First-principles data

When SnSe (SOL-B) is measured, the formation enthalpy is -22.6 kcal/mol, or -0.49 eV/atom (298 K).
Q: What does DFT-PBEsol give for NaCl-type tin monoselenide (remark: doubtful: it includes the strain energy of another functional's geometry)?
A: The heat of formation is -0.44 eV atom⁻¹.